Computed values

According to optB88-vdW//rev-vdW-DF2, the reaction Ir(EtCp)(cod)* → Ir(cyclo[C(CHCH3)CHCHCHCH])(cod)* + H* on Ir(111) precovered with 0.6 (EtCp) per nm² (1.61 nm² cell, cod: 1,5-cyclooctadiene) (remark: the same calculation in rev-vdW-DF2 missed its lab check on clean surfaces' barriers) has an activation energy from the adsorbed reactant of 0.95 eV.

According to r²SCAN+rVV10//rev-vdW-DF2, the splitting of surface-bound Si2H6 into 2 surface-bound SiH3 fragments on molybdenum(110) with a pre-existing fluorine coverage of 10.7 atoms per nm² (cell cross-section 1.12 nm^2) (remark: the same calculation in rev-vdW-DF2 missed its lab check on clean surfaces' barriers; the layer rearranges into a higher form than its reference, and a lower one may exist; an adsorbed state may be short-lived; it may split as it lands; the layer has a lower arrangement that the search missed; only an estimate, as no saddle converged; further bonds break past the saddle) has an activation energy from the adsorbed reactant of 0.02 eV.

According to r²SCAN+rVV10//rev-vdW-DF2, CHCHCHCCH(ads) → CHCHCH(ads) + CHC(ads) on RhSi(011) with Si termination, MnP structure type, axes b < a < c (remark: the same calculation in rev-vdW-DF2 missed its lab check) has an activation energy from the adsorbed reactant of 1.49 eV.

At the r²SCAN+rVV10//rev-vdW-DF2 level, cyclo[C(CH2CH3)CH2CH2CHCHCH]* + * → cyclo[C(CH2CH3)CH2CHCHCHCH]* + H* over Ru(0001) (remark: the same calculation in rev-vdW-DF2 missed its lab check) shows an activation energy from the adsorbed reactant of 0.01 eV and an ETS relative to the gas-phase reactant of -2.98 eV.

According to optB88-vdW//rev-vdW-DF2, H loss from SiHN(CH3)2* to give SiN(CH3)2* and H* on Si-terminated C49-TiSi2(021) (a axis shortest, b axis longest) (remark: the same calculation in rev-vdW-DF2 missed its lab check) has an activation energy from the adsorbed reactant of 0.45 eV.

According to optB88-vdW//rev-vdW-DF2, the elementary step SiCl2OH* + * → SiClOH* + Cl* on Mo3Si(110) with Si termination (remark: the same calculation in rev-vdW-DF2 missed its lab check) has an activation energy from the adsorbed reactant of 0.33 eV.

According to optB88-vdW//rev-vdW-DF2, splitting of chemisorbed CH2N into adsorbed CH2 and a nitrogen adatom on Si-terminated MoSi2(112) with the tetragonal structure (remark: the same calculation in rev-vdW-DF2 missed its lab check; the surface itself rearranges) has an activation energy from the adsorbed reactant of 0.86 eV.

According to rev-vdW-DF2, the reaction AlHI* → AlH* + I* on Al/Ni-terminated NiAl(110) (remark: this method missed its lab check) has an activation energy from the adsorbed reactant of 0.20 eV.

According to rev-vdW-DF2, CH3CHCH(ads) → CH2CHCH(ads) + H(ads) on Ni-terminated δ-Ni2Si(100) (axes b < a < c) (remark: this method missed its lab check) has an activation energy from the adsorbed reactant of 0.81 eV.

At the optB88-vdW//rev-vdW-DF2 level, decomposition of adsorbed Ti(NH)F3 to adsorbed TiF3 and adsorbed NH on N/Ti-terminated TiN(100) (remark: the same calculation in rev-vdW-DF2 missed its lab check) shows an activation energy from the adsorbed reactant of 2.62 eV.

At the rev-vdW-DF2 level, the reaction CH3OH* → CH2OH* + H* on Si-terminated CoSi2(111) (remark: this method missed its lab check) shows an activation energy from the adsorbed reactant of 1.34 eV and an ETS relative to the gas-phase reactant of 0.78 eV.

At the rev-vdW-DF2 level, the reaction Al(CH3)2ClF* → Al(CH3)2Cl* + F* on Al-terminated Al3Ti(110) (remark: this method missed its lab check) shows an activation energy from the adsorbed reactant of 1.07 eV.

At the rev-vdW-DF2 level, the dissociation of adsorbed SiH2CH3 into adsorbed CH3 and SiH2 on the Si-terminated (112) surface of tetragonal WSi2 (remark: this method missed its lab check) shows an activation energy from the adsorbed reactant of 0.85 eV.

At the RPBE//rev-vdW-DF2 level, the reaction Rh(chd)* → Rh(cyclo[CH2CHCHCHCHCH])* + H* on Rh(111) (chd: 1,3-cyclohexadiene) shows an activation energy from the adsorbed reactant of 1.04 eV.

At the RPBE//rev-vdW-DF2 level, the elementary step CH3CCC(CH3)O* + * → CH3CCCCH3* + O* on RuAl(100) with Al termination shows an activation energy from the adsorbed reactant of 1.37 eV and an ETS relative to the gas-phase reactant of -0.53 eV.

According to rev-vdW-DF2, Al(CH3)F* → Al(CH3)* + F* on Al/Ir-terminated IrAl(110) (remark: this method missed its lab check) has an activation energy from the adsorbed reactant of 0.89 eV.